DFT results

We ran r²SCAN+rVV10 on alpha-TiCl$_3$ (on the lattice of CrCl3) and found that its mean distance to the nearest neighbour is 2.408 Å and its mean distance from the Ti site to its 6 nearest neighbours is 2.408 Å.